r2SCAN-L run on MgCu3O4 (Pm-3m) (remark: doubtful: the cell and its end members may not have kept one structure) finished: ΔE_mix vs. Fm-3m MgO and Fm-3m CuO = -18.91 meV/atom